1. ThNi2Si2 (I4/mmm, No. 139), (102) slab, spin-paired calculation: GGA-PBEsol electron work function 4.27 eV
2. MnAlSi (P4/nmm, No. 129), (100) slab: r²SCAN electron work function 4.73 eV
3. SrPd2Al2 (I4/mmm, No. 139), (103) slab: r²SCAN electron work function 3.68 eV
4. LiNiSi (Pnma, No. 62), (012) slab, spin-paired calculation: r²SCAN electron work function 2.90 eV